Simulation summary

## bare NiSi(010), in the setting Pnma, whose b is the shortest axis, surface Ni atom (bonded to 6 Si, and to Zn of the adsorbate; 1.3 Å below the adsorbate-free surface's top heavy atom) beside reacted ZnMe2 (split into CH3Zn (on Ni and Si) and CH3 (on Si)), coverage 0.89 per nm²
r2SCAN on r2SCAN+rVV10 geometries results
remark: the thin slab distorts; the surface is metastable, as it has a lower form; other products may be lower
Bader charge of Ni (ground state): -0.42 e
Bader charge of Ni (with the core hole, counting its charge): -0.04 e